Calculated properties

| formula | space group | case | theory | remark | result |
|---|---|---|---|---|---|
| a free-standing (001) film of 6 cation layers cut from non-polar orthorhombic (Pbcn) ZrO2 | - | indexed on a 5.0 × 5.6 × 5.2 Å cell, with 1 H2O taken up on each face per 28 Å² cell | HSE06 on r2SCAN+rVV10 geometries | not checked against measurements; the Pbcn crystal isn't quite a minimum; it may have no barrier to the lower form; sensitive to the arrangement of H; only metastable; the k-mesh can miss a band edge | EA (bulk band edge, mean of both faces) 1.12 eV |
| HfO2 | Pca21 | Y on Hf's site next to a vacancy of O, charge 0, spin 1/2, on the O site with 3 Hf at a mean 2.10 Å, about C1 symmetry | r2SCAN on HSE06 geometries | the electron may be partly the host's own | integrated spin density summed over all Hf sites 0.44 electrons; integrated spin density summed over all O sites 0.36 electrons; integrated spin density summed over all Y sites 0.20 electrons |
| hydroxylated anatase-phase TiO2 (001), terminal OH site density 4.7 per nm² | - | reaction OH* + HCOOH → O2CH* + H2O (surface group's replacement), 1.28 nm² cell | RPBE//r2SCAN+rVV10 | not checked against measurements; a higher saddle may lie on the way; the saddle covers only a later part of the step; the saddle covers only part of the step | barrier for the back reaction of the adsorbed products -0.10 eV |
| ordered Ga0.25Al0.75P | #215 | aluminum-site sodium, an ordered alloy | DD-RSH-CAM | - | E_ZPL (electron capture, initial charge -1) 1.26 eV; reorganisation energy λ for electron capture by a centre of charge -1 0.32 eV; average vibrational quantum for electron capture by a centre of charge -1 35 meV; lower limit of the Huang-Rhys parameter for electron capture at q = -1 9.3; configuration-coordinate crossing-point barrier for electron capture by the -1 charge state 0.68 eV; free-to-bound emission peak (radiative electron capture, initial q = -1) 0.94 eV |
| the reaction Al(CH3)2Cl* → Al(CH3)2* + Cl* on Al-terminated D023-ZrAl3(110) | - | - | RPBE//rev-vdW-DF2 | - | transition-state energy relative to the adsorbed reactant 0.08 eV; saddle-point energy with respect to the gaseous reactant -0.51 eV |
| gaseous Co(NMe2)2 | - | name: bis(dimethylamido)cobalt | binary-encounter-Bethe (BEB) theory on G0W0 levels//ωB97X-D3(BJ) | not checked against measurements | total ionisation cross section σ_ion for 50 eV electrons 20.5 Å²; total ionisation cross section σ_ion for 70 eV electrons 21.8 Å²; total ionisation cross section σ_ion for 100 eV electrons 21.4 Å²; total ionisation cross section σ_ion for 200 eV electrons 17.5 Å²; total ionisation cross section σ_ion for 500 eV electrons 10.7 Å²; total ionisation cross section σ_ion for 1000 eV electrons 6.61 Å² |
| bare Cu(100) | - | ordered monolayer of the phosphonic acid C2H7O3P (R-PO(OH)2 → RPO3H* + ½ H2, R = ethyl) | BEEF-vdW on rev-vdW-DF2 geometries | not checked against measurements; a small difference, which magnifies errors | ΔE per added molecule (3.94 → 4.51 molecules/nm², ΔE < 0 favorable) -1.4 eV |
| HfO4Si | #141 | complex of silicon-site phosphorus and a hydrogen interstitial defect, charge -1, spin 1/2, about C1 symmetry, nucleus: O with 1 P at 1.70 Å and 2 Hf at 2.10 to 2.11 Å, 1.7 Å from the atom with the most spin | DD-PBE0 on HSE06 geometries | this charge is never the stable one | isotropic part of the ¹⁷O hyperfine tensor -31.9 MHz; anisotropic part b of the ¹⁷O hyperfine interaction (A∥ = a_iso + 2b) -10.8 MHz; ¹⁷O C_Q -3.72 MHz; N↑ − N↓ in the atom's Voronoi cell 0.072 electrons |
| reaction Ir(C2H4)2(acac)* → Ir(C2H4)(acac)* + C2H4* on Ir(111) precovered with 7.4 Si per nm² | - | 1.61 nm² cell, acac: acetylacetonate | r2SCAN+rVV10//rev-vdW-DF2 | the same calculation in rev-vdW-DF2 missed its lab check on clean surfaces' barriers; the surface itself rearranges; the clean surface's value is doubtful; it binds differently on the clean surface | transition-state destabilisation relative to the clean surface, both energies referenced to the gas (positive = less stable) -0.13 eV |
| CW2 | #162 | Os_i migration | PBEsol on r2SCAN geometries | not checked against measurements | E_m in the (001) plane 0.52 eV; migration barrier in all three dimensions 1.86 eV; dissolution energy of Os at the rate-limiting saddle point (reference: bulk osmium) 6.62 eV |
| decomposition of adsorbed SiH3N(CH3)2 to adsorbed SiH2N(CH3)2 and adsorbed H on silicon-terminated TaSi2(10-12) with 11.8 preadsorbed silicon atoms per square nanometer | - | 1.53 nm² cell | harmonic transition-state theory on rev-vdW-DF2 | this method missed its lab check on clean surfaces' barriers; the saddle has no imaginary mode on a rigid slab; may be too fast, as any rise to the separated fragments isn't counted | log10(k_1/s⁻¹), forward step, T = 200 °C 5.8; log10(k_1/s⁻¹), forward step, T = 300 °C 6.8; log10(k_1/s⁻¹), forward step, T = 400 °C 7.6; log10 of the reaction probability per gas-surface collision at 300 °C -2.1 |
| unpassivated (110) face of rutile-structured GeO2 | - | ordered monolayer of C6H6O (R-OH → RO* + H*, R = phenyl, H* on a surface anion), 4.2 molecules per nm², 3 per cell | r2SCAN+rVV10 on rev-vdW-DF2 geometries | not checked against measurements; sensitive to the slab's thickness; protons moved, so the layer isn't quite the equation's product | average reaction energy per adsorbate (uncoated surface and gas as reference, negative = favourable) -1.63 eV |